Computed values

amorphous indium zinc oxide with an atomic In:Zn ratio of 1:3, Zn atom (bonded to 4 O at 1.90 to 2.07 Å), melt-quench model no. 6, without defects by r2SCAN with semicore states (remark: such values missed their lab check; a learned potential made the glass) → quadrupole coupling C_Q of ⁶⁷Zn -26.6 MHz
amorphous gallium zinc oxide with an atomic Ga:Zn ratio of 2:1, Zn atom (bonded to 4 O at 1.98 to 2.02 Å), melt-quench model no. 7, without defects by LAK on r2SCAN geometries (remark: such values missed their lab check; a learned potential made the glass) → quadrupole coupling C_Q of ⁶⁷Zn 11.6 MHz
amorphous gallium zinc oxide with an atomic Ga:Zn ratio of 1:2, Zn atom (bonded to 4 O at 1.96 to 2.07 Å), melt-quench model no. 7, without defects by r2SCAN with semicore states (remark: such values missed their lab check; a learned potential made the glass) → quadrupole coupling C_Q of ⁶⁷Zn 21.7 MHz
amorphous indium zinc oxide with an atomic In:Zn ratio of 2:1, Zn atom (bonded to 4 O at 1.93 to 2.02 Å), melt-quench model no. 8, without defects by LAK on r2SCAN geometries (remark: such values missed their lab check; a learned potential made the glass) → quadrupole coupling C_Q of ⁶⁷Zn 15.5 MHz
amorphous gallium zinc oxide with an atomic Ga:Zn ratio of 1:5, Zn atom (bonded to 4 O; 2.42 Å from the defect) at interstitial H (charge -1; as a hydroxyl; nearest metals Zn at 2.4 Å, Ga at 2.4 Å, Zn at 2.5 Å, Zn at 2.7 Å and Zn at 2.7 Å) by r2SCAN meta-GGA (remark: such values missed their lab check; a learned potential made the glass; metals trap two of the electrons, and in HSE06 such forms are almost never as stable as charge +1; includes a lasting rearrangement of the glass) → quadrupole coupling C_Q of ⁶⁷Zn 11.7 MHz, field-gradient asymmetry η 0.64
amorphous In-Zn oxide (In:Zn = 1:2), Zn atom (bonded to 5 O at 1.98 to 2.21 Å), defect-free, quenched sample 6 by r2SCAN with semicore states (remark: such values missed their lab check; a learned potential made the glass) → quadrupole coupling C_Q of ⁶⁷Zn 12.3 MHz
amorphous 3:1:1 indium-gallium-zinc oxide, Zn atom (bonded to 4 O at 1.88 to 2.05 Å), melt-quench model no. 7, without defects by r2SCAN with semicore states (remark: such values missed their lab check; a learned potential made the glass) → quadrupole coupling C_Q of ⁶⁷Zn 33.4 MHz
amorphous gallium zinc oxide with an atomic Ga:Zn ratio of 1:1, Zn atom (bonded to 4 O at 1.94 to 2.01 Å), melt-quench model no. 7, without defects by LAK on r2SCAN geometries (remark: such values missed their lab check; a learned potential made the glass) → quadrupole coupling C_Q of ⁶⁷Zn 11.5 MHz
amorphous 1:3:6 indium-gallium-zinc oxide, Zn atom (bonded to 4 O; 3.59 Å from the defect) at an O vacancy holding one H (charge -1; as H on metal; the missing O was bonded to 2 Ga and 2 Zn; nearest metals Zn at 1.8 Å, Zn at 2.2 Å, Ga at 2.7 Å, Ga at 3.1 Å and Ga at 3.4 Å) by r2SCAN meta-GGA (remark: such values missed their lab check; a learned potential made the glass; it may ionize in a larger cell; metals trap two of the electrons, and in HSE06 such forms are almost never as stable as charge +1) → quadrupole coupling C_Q of ⁶⁷Zn -14.8 MHz, field-gradient asymmetry η 0.66
amorphous 1:3:2 indium-gallium-zinc oxide, Zn atom (bonded to 5 O; 3.56 Å from the defect) at interstitial H (charge -1; as H on metal; nearest metals Zn at 1.7 Å, Zn at 1.7 Å, Ga at 2.6 Å, Ga at 3.0 Å and Zn at 3.6 Å) by LAK on r2SCAN geometries (remark: such values missed their lab check; a learned potential made the glass; usually not the lowest form at this charge) → quadrupole coupling C_Q of ⁶⁷Zn -19.9 MHz
amorphous 2:1:3 indium-gallium-zinc oxide, Zn atom (bonded to 4 O; 3.18 Å from the defect) at interstitial H (charge -1; as a hydroxyl; nearest metals Zn at 2.5 Å, Zn at 2.5 Å, In at 2.7 Å, Ga at 2.7 Å and Zn at 3.2 Å) by r2SCAN meta-GGA (remark: such values missed their lab check; a learned potential made the glass; it may ionize in a larger cell; metals trap two of the electrons, and in HSE06 such forms are almost never as stable as charge +1) → quadrupole coupling C_Q of ⁶⁷Zn 23.2 MHz, field-gradient asymmetry η 0.30
amorphous 2:1:2 indium-gallium-zinc oxide, Zn atom (bonded to 4 O; 3.11 Å from the defect) at interstitial H (charge -1; as a hydroxyl; nearest metals Zn at 2.4 Å, In at 2.5 Å, Zn at 2.7 Å, In at 2.9 Å and In at 3.0 Å) by LAK on r2SCAN geometries (remark: such values missed their lab check; a learned potential made the glass; it may ionize in a larger cell; metals trap two of the electrons, and in HSE06 such forms are almost never as stable as charge +1) → quadrupole coupling C_Q of ⁶⁷Zn 22.3 MHz